DFT results

* near-interfacial C DB (three back bonds to Si) with added F in a stack of SiO₂ on (112̄0)-face 4H-SiC, 0.9 Å into the 4H-SiC from interface 2: HSE (remark: one site in one model; a lower structure may be missing; the passivant doesn't stay bonded at the defect; the defect moves or rebonds away from this site; its rebonding leaves an atom further out short of a bond; its depth differs with its charge; this method missed its lab check) ε(-1/-2) − E_VBM, 4H-SiC 2.78 eV